| formula | space group | system | theory | result |
|---|---|---|---|---|
| Rb3KCe2Se6 | No. 12 | - | r²SCAN+rVV10 | mean Bader charge on rubidium atoms 0.79 e; mean Bader charge on potassium atoms 0.79 e; mean Bader charge on cerium atoms 1.86 e; mean Bader charge on selenium atoms -1.15 e |
| Zr$_{4}$HfSc$_{3}$N$_{8}$ | R$\bar{3}$m | - | r2SCAN | interband ε$_{2}$ at 0.5 eV 8.7; interband ε$_{2}$ at 0.75 eV 18; interband ε$_{2}$ at 1 eV 8.6; interband ε$_{2}$ at 1.25 eV 3.6; interband ε$_{2}$ at 1.5 eV 2.0; interband ε$_{2}$ at 2 eV 0.77 |
| AlIrRhFe | F$\bar{4}$3m | - | r2SCAN | spectral reflectance R(λ) at 450 nm 53 %; spectral reflectance R(λ) at 550 nm 56 %; spectral reflectance R(λ) at 633 nm 53 %; spectral reflectance R(λ) at 650 nm 53 % |
| UGaI$_{6}$ | C2/m | - | HSE06 | theoretical VBM–CBM gap 0.1 eV |
| MgPd6Ga5 | Cmmm | - | r2SCAN | (ρλ)_max (worst transport axis) 10.5 ×10⁻¹⁶ Ω m² |
| ScInF6 | R-3 | - | r2SCAN | magnitude of the In quadrupole coupling constant 12.0 MHz; In NQR frequency ν$_{NQR}$ (highest line) 2.01 MHz; electric field gradient V$_{zz}$ at F 9.28 ×10²¹ V/m²; asymmetry parameter of the electric field gradient at F 0.12 |
| ordered Sn$_{0.5}$Ge$_{0.5}$F$_{3}$ | C2/m | - | HSE06 | theoretical min. direct gap 5.93 eV; theoretical electronic band gap E$_{g}$ with SOC included 5.55 eV; theoretical min. direct gap (incl. SOC) 5.88 eV |
| CuBiSrS$_{3}$ | P2$_{1}$/m | - | HSE06 | theoretical VBM–CBM gap 1.9 eV |
| Np(SO4)2 | C2/m | - | r²SCAN+U | total magnetic moment per atom 0.3 Bohr magnetons per atom |
| Zr3Ti2In3 | P63/mcm | - | r2SCAN | volume 21 Å³/atom |
| CeAs$_{2}$P$_{3}$ | P2$_{1}$/m | - | HSE06 | theoretical VBM–CBM gap 0.0 eV |
| Mn$_{3}$NbTa$_{2}$ | P4/mmm | - | r2SCAN | absorptive part ε$_{2}$ of the interband dielectric function averaged from 800 to 2500 nm 12 |
| RhTe$_{6}$Br$_{3}$ | R$\bar{3}$c | - | r²SCAN+rVV10 | volume 31 Å³/atom |
| SnCu$_{2}$Hf$_{2}$ | Cmmm | - | r2SCAN | average QTAIM atomic volume of Hf 15.5 Å3; average QTAIM atomic volume of Cu 15.8 Å3; average QTAIM atomic volume of Sn 25.1 Å3 |
| C16H22Cl6F2N2Sn | P-1 | - | r²SCAN+rVV10 | 2p-projected electron count per F site in the occupied bands 5.3; VBM-referenced center of mass of the occupied F 2p partial DOS -5.29 eV |
| BiTlOSe | P4/nmm | - | r²SCAN+rVV10 shifted to the HSE06 gap | long-wavelength limit of the optical refractive index n$_{∞}$ 3.46; clamped-ion dielectric permittivity ε(∞) 11.9; RI at 589 nm 4.75; Δn(λ → ∞) 0.302; birefringence at 589 nm 1.223; threshold energy for direct absorption of 1 per micrometer 1.33 eV |
| ZnIr$_{3}$Y$_{3}$ | Cmcm | 193Ir Mössbauer spectrum | r2SCAN | mean isomer shift δ with respect to metallic iridium 1.62 mm/s |
| C$_{9}$H$_{11}$NO$_{5}$S | P2$_{1}$ | - | r²SCAN+rVV10 | average QTAIM atomic volume of C 10.0 Å3; average QTAIM atomic volume of H 4.8 Å3; average QTAIM atomic volume of O 17.3 Å3; average QTAIM atomic volume of N 12.3 Å3; average QTAIM atomic volume of S 5.2 Å3 |
| RbCu4Se3 | P4/mmm | - | r2SCAN | average QTAIM atomic volume of Rb 26.4 Å3; average QTAIM atomic volume of Cu 13.7 Å3; average QTAIM atomic volume of Se 26.7 Å3 |
| Mn$_{2}$CaSi$_{2}$C | P4/mmm | - | r2SCAN | largest magnetic moment from the spin density integrated over an atomic sphere 2.49 Bohr magnetons; stabilization energy of the best altermagnetic state over the best competing magnetic state -131 meV per magnetic atom |
| NpSrBr$_{6}$ | C2/m | - | r²SCAN+rVV10 shifted to the HSE06 gap | threshold energy for direct absorption of 1 per micrometer 3.09 eV; theoretical absorption onset energy minus bandgap 0.19 eV; threshold energy for direct absorption of 10 per micrometer 3.63 eV; direct-transition absorption coefficient α(589 nm) 0.00 per μm; ideal solar cell efficiency η (thickness L = 0.5 μm, direct absorption) 3.0 % |
| Cu3Fe(PO4)4 | Pm | - | r²SCAN+U | transport spin polarization 51 % |
| CuPt$_{4}$PdCo$_{2}$ | P4mm | - | r2SCAN | total magnetic moment per atom 0.7 Bohr magnetons per atom |
| Zr$_{4}$O | Cmce | - | r2SCAN | absorptive part ε$_{2}$ of the interband dielectric function averaged from 800 to 2500 nm 35 |